Computed values

1. tetragonal Cs2LaInI6 (cesium lanthanum indium iodide) [P4/mmm]: MACE-MPA-0 (machine-learned potential) average volume per atom 56 Å3/atom
2. monoclinic SrCaFeN2 (strontium calcium iron nitride) [C2/m], -2.25% axial strain in the [100] direction: DFT-PBEsol average volume per atom 17 Å3/atom